Calculated properties

DD-PBE0 on HSE06 geometries predicts that Al on Zr's site next to Ta on Hf's site in HfZrO4 [Pc] (polar orthorhombic phase, Hf and Zr in alternate (001) planes, charge -1, spin 1/2, about C1 symmetry, nucleus: O with 2 Zr at 2.03 to 2.17 Å and 1 Hf at 2.11 Å, 3.58 Å from the atom with the most spin) has a ¹⁷O Fermi contact term of -6.02 MHz, a ¹⁷O dipolar hyperfine coupling T (A∥ = a_iso + 2T) of -0.99 MHz, an electric quadrupole interaction constant eQV_zz/h of O-17 of 1.47 MHz and a local spin population from Voronoi analysis of 0.011 electrons. rev-vdW-DF2 gives Hf(NH2)F2 adsorbed on Hf/N-terminated HfN(100) a N–H bond length in the adsorbate of 1.03 angstrom. PBEsol on HSE06 geometries predicts that substitutional Pd on the Ga site in α-GaN (charge +1, spin 1, about C3v symmetry, nucleus: Ga with 4 N at 1.93 to 2.00 Å, 3.23 Å from the atom with the most spin, mean of 3 alike) has a ⁶⁹Ga nuclear quadrupole coupling eQV_zz/h of 15.6 MHz and a local spin population from Voronoi analysis of 0.005 electrons. r2SCAN on r2SCAN+rVV10 geometries gives a Hf atom (in C6H18HfN3; bonded to 2 N and 2 H, and to 2 Ge of the surface) of the adsorbed product of the step Hf(NMe2)3* → Hf(NMe2)2* + NMe2* (earlier: Hf(NMe2)4 dissociates at its bond to NMe2) on bare Ge(100), with buckled dimers (p(2×2)) (coverage 0.78 per nm²) (remark: the product may have lower forms) a ground-state Bader charge of Hf of 1.96 e. PBE0-D3(BJ)/SMD//B3LYP-D4 with no outer waters and a literature proton hydration energy predicts that the reduction of [GeF2(OH)2(H2O)2] to [GeOF2]²⁻ in aqueous solution, taking up 2 e⁻ and releasing 3 H2O (remark: the same calculation in ωB97M-V/SMD missed its lab check; the method's mean absolute error on like measurements is 0.38 V) has a standard redox potential (vs. SHE) of -0.85 V. optB88-vdW//rev-vdW-DF2 predicts that the reaction CH3OH* → CH3O* + H* on Rh(211) precovered with 5.6 Cl per nm² (1.07 nm² cell) (remark: the same calculation in rev-vdW-DF2 missed its lab check on clean surfaces' barriers) has a forward activation barrier from the adsorbed reactant of 0.99 eV, an ETS − E(separately adsorbed products) of 0.60 eV and a ΔEa,app (covered − clean), with gas-phase reference states of 0.43 eV. r2SCAN+rVV10 predicts that a surface O atom (bonded to H and Si, and to In of the adsorbate; 0.1 Å above the adsorbate-free surface's top heavy atom) beside the adsorbed product of the step O-InMe2* → O-In(CH2)* + CH4 (earlier: InMe3 binds at O-H and loses Me as CH4) on SiO2(101) (α-cristobalite, single SiOH: 4.9 nm⁻²) (surface coverage 0.61 nm⁻²) (remark: the product may have lower forms) has an oxygen–hydrogen bond length of 0.96 angstrom, an oxygen–silicon bond length of 1.65 angstrom and an O–In bond length to the adsorbate of 2.43 angstrom. ωB97M-V/SMD//B3LYP-D4 gives the cleavage of the In-O bond in In(OH)2(H2O)-OSi(OH)3 (a model cluster for In silicate) by aqueous H3PO4 (3 added explicit waters, c(etchant) = 1 mol/L, via initial addition of the new group to the metal) (remark: this method missed its lab check; the metal has fewer neighbors than in many solids, so may react far more easily than its film; the metal may hold too few waters; ωB97M-V's barriers on metals are below measured ones; forms with a further bridge, which can be much lower, were left out) an electronic part (gas phase) of the Gibbs activation barrier at 25 °C of 54.9 kJ mol⁻¹, an implicit-solvent correction to the activation free energy at 25 °C of -1.1 kJ mol⁻¹, a ΔZPVE term in ΔG‡ (25 °C) of -7.3 kJ mol⁻¹, a thermal contribution to the activation enthalpy (excluding zero-point energy) at 25 °C of 1.3 kJ mol⁻¹ and a -TΔS term in the Gibbs free energy barrier at 25 °C of -2.5 kJ mol⁻¹. rev-vdW-DF2 gives an ordered monolayer of the thiol C18H38S (R-SH → RS* + ½ H2, R = octadecyl) on bare Nb(110) (3.72 molecules per nm², 2 per cell) (remark: this kind of calculation missed its lab check) a monolayer height, measured from the uncoated surface's highest atom to the molecules' highest atom with H omitted of 17.8 angstrom. r2SCAN+rVV10 gives a freestanding HfO2 membrane with (010) faces and 6 cation layers, derived from the polar oIII polymorph (Pca2_1) (bare slab, polar direction along c) (remark: not checked against measurements; it may have no barrier to the lower form; only metastable) a surface energy per unit area (mean of both faces) of 2.3 J m⁻², an E − E(bulk monoclinic P21/c) of 682.7 meV per cation, a relative energy (vs. this slab's lowest-energy structure found) of 65 meV per cation and a vacuum-level difference ΔE_vac between the two sides (absolute value) of 0.00 eV. DD-PBE0 on HSE06 geometries gives substitutional Au on the Si site in 4H-CSi (4H polytype, charge -1, spin 1, on the hexagonal site of Si, about Cs symmetry, nucleus: Si with 4 C at 1.81 to 1.90 Å, 3.06 Å from the atom with the most spin, mean of 3 alike) (remark: the ground state is unsure; the isotropic part lacks core polarization) an isotropic part of the ²⁹Si hyperfine tensor of -7.24 MHz and a b(²⁹Si) (A∥ = a + 2b) of -0.67 MHz. dielectric-dependent r2SCAN hybrid on r2SCAN geometries gives B-site P at the 30° As-core Shockley partial in AsB [F-43m, no. 216] (Burgers vector 1/6⟨112⟩, line along ⟨110⟩, glide plane (111), core structure: glide set, with its core atoms paired along the line, one defect per 13.5 Å of line) (remark: the same calculation in r2SCAN missed its lab check in Si) a binding energy to the dislocation (positive = attractive) for a mid-gap Fermi level, charge state 0 at the core and +2 in the bulk of 1.47 eV. r2SCAN+rVV10//rev-vdW-DF2 gives the reaction Ir(C2H4)2(acac)* → Ir(C2H4)(acac)* + C2H4* on Ir(100) (acac: acetylacetonate) (remark: this method puts whole depositions too far uphill) a reaction energy for separately adsorbed reactants and products of -1.31 eV. G0W0@ωB97X-D3(BJ)//ωB97X-D3(BJ) gives gaseous NiClBr (name: bromochloronickel) (remark: not checked against measurements) a binding energy of occupied level 1, counted from the highest, with levels of like energy grouped of 11.2 eV, a binding energy of occupied level 2, counted from the highest, with levels of like energy grouped of 11.2 eV, a binding energy of occupied level 3, counted from the highest, with levels of like energy grouped of 12.0 eV, a binding energy of occupied level 4, counted from the highest, with levels of like energy grouped of 12.0 eV, a binding energy of occupied level 5, counted from the highest, with levels of like energy grouped of 12.2 eV and a binding energy of occupied level 6, counted from the highest, with levels of like energy grouped of 12.4 eV. rev-vdW-DF2 gives bond cleavage in Si2H6* to yield SiH3SiH2* and H* on Ru(0001) with an acetylacetonate adlayer of 2.5 ligands nm⁻² (1.59 nm² cell, acac: acetylacetonate) (remark: this method missed its lab check on clean surfaces' barriers; an adsorbate has partly split) an ETS − E(separately adsorbed products) of 0.05 eV. HSE06 on r2SCAN geometries predicts that a Zn atom (with a share of the trapped electrons; neighbours O at 1.97, 2.19 and 2.20 Å; nearest metal Zn at 2.45 Å; 2.84 Å from the defect) at interstitial H (charge -1; as a hydroxyl; nearest metals Zn at 2.5 Å, Zn at 2.6 Å, Zn at 2.7 Å, Zn at 2.7 Å and Zn at 2.8 Å) in amorphous indium zinc oxide with an atomic In:Zn ratio of 1:3 (remark: such values missed their lab check; a learned potential made the glass; it may ionize in a larger cell; metals trap two of the electrons, and in HSE06 such forms are almost never as stable as charge +1; includes a lasting rearrangement of the glass) has a nuclear quadrupole coupling constant C_Q of ⁶⁷Zn of -31.2 MHz and an EFG asymmetry parameter η of 0.40. HSE06 gives interstitial H in amorphous In-Sc oxide (In:Sc = 5:1) (mean over 6 sites with 2 In around the site) (remark: a learned potential made the glass; probably too shallow; leaves out levels buried in the valence band) a Kohn-Sham eigenvalue of the occupied H state minus E_CBM (q = -1) of -2.05 eV. rev-vdW-DF2 gives the reaction CH3CH(CH3)OH* → CH3CH(CH3)O* + H* on Mo(110) precovered with 2.9 (CH3)3CN per nm² (1.75 nm² cell) (remark: this method missed its lab check on clean surfaces' barriers; any barrier to entering the layer is left out) a saddle-point energy with respect to the gaseous reactant of -0.26 eV. harmonic transition-state theory on rev-vdW-DF2 predicts that Si3H8(ads) → SiH3SiHSiH3(ads) + H(ads) on Si-terminated TaSi2(10-12), CH3O-precovered at 7.9 nm⁻² (A = 1.53 nm²) (remark: this method missed its lab check on clean surfaces' barriers; the layer has a lower arrangement that the search missed; the surface itself rearranges; counts from the reactant's rearranged layer; the top may be too high, as its layer is in a higher form than the reactant's; the search may have missed a lower arrangement of the layer; may include a further rebuilding of the surface; getting through the layer probably has a higher barrier; only an estimate, as no saddle converged; further bonds break past the saddle) has a log10 of the reactive uptake coefficient at 300 °C, excluding site blocking by the layer of -16.0. CCSD(T)//ωB97X-D3(BJ) predicts that the gas-phase ion-pair formation e⁻ + Mg(iPr)2 → Mg(iPr)⁻ + iPr⁺ + e⁻ (remark: not checked against measurements) has a 0 K thermochemical threshold energy of 8.59 eV. HSE06 ΔSCF on r2SCAN geometries predicts that an O atom (neighbours Ga at 1.85 Å (which has 4 O), Ga at 1.87 Å (4 O), Ga at 1.97 Å (5 O)) (the higher in initial-state shift of 2 such) in amorphous Ga-Zn oxide (Ga:Zn = 2:1) (defect-free, quenched sample 3) (remark: not checked against measurements; a learned potential made the glass) has a ΔBE(O 1s) relative to the O mean in the defect-free film of 0.75 eV. r2SCAN+rVV10 predicts that one Si atom on free-standing monolayer 1H-MoS2 with two S vacancies, one in each face and as close as they can be (at the transition state for passing through) (remark: bonds of the sheet break open) has a max. harmonic vib. freq. of the guest (frozen host) of 465 cm-1 and a 2nd largest harmonic wavenumber from the guest-only partial Hessian (sheet frozen) of 464 cm-1. rev-vdW-DF2 predicts that the elementary step SiH2Cl2* → SiHCl2* + H* on the F-precovered (10.2 per nm²) Si-terminated IrSi(011) surface, axes b < a < c (A = 1.57 nm²) (remark: the layer has a lower arrangement that the search missed; the surface itself rearranges; counts from the reactant's rearranged layer; the search may have missed a lower arrangement of the layer; may include a further rebuilding of the surface) has a Si-H separation at the saddle point for the dissociating bond of 1.76 angstrom, a transition-state imaginary-mode wavenumber with immobile slab atoms, sign dropped of 78 cm-1, a total net Bader charge of the adsorbed species in the TS geometry of 0.21 e and a change in forward activation energy on including zero-point energy of 0.00 eV. PBEsol on rescaled r2SCAN geometries gives a freestanding NW (wire axis ∥ [100], D = 1.71 nm) of niobium phosphide (NbP) [I41md, no. 109] (48 atoms/cell, cell formula Nb24P24, 300 K, I ∥ wire axis) (remark: not checked against measurements; another spin state competes) a ballistic conductance at -0.2 eV relative to the Fermi level of 6.10 G₀, a ballistic conductance at -0.1 eV relative to the Fermi level of 6.56 G₀, a ballistic conductance at +0.1 eV relative to the Fermi level of 7.38 G₀ and a ballistic conductance at +0.2 eV relative to the Fermi level of 8.09 G₀.